a single Co adatom on two layers of pseudomorphic Ru on Cu(111) | transition-state theory on PBEsol (remark: not checked against measurements; the adatom is partly embedded, or the surface buckles under it; probably depends on the cell's size; the added element's arrangement is assumed; the prefactor is assumed, and may be tenfold off) | rate constant kex(25 °C) per path for exchange with a surface atom: 9.9e-12 s⁻¹ | rate constant kex(100 °C) per path for exchange with a surface atom: 5.2e-07 s⁻¹ | rate constant kex(250 °C) per path for exchange with a surface atom: 0.13 s⁻¹ | rate constant kex(400 °C) per path for exchange with a surface atom: 120 s⁻¹
a single Y adatom on Al(100) | transition-state theory on r²SCAN+rVV10 (remark: this method missed its lab check on barriers; the prefactor is assumed, and may be tenfold off) | rate constant kex(25 °C) per path for exchange with a surface atom: 590000 s⁻¹ | rate constant kex(100 °C) per path for exchange with a surface atom: 1.3e+07 s⁻¹ | rate constant kex(250 °C) per path for exchange with a surface atom: 4.2e+08 s⁻¹ | rate constant kex(400 °C) per path for exchange with a surface atom: 2.9e+09 s⁻¹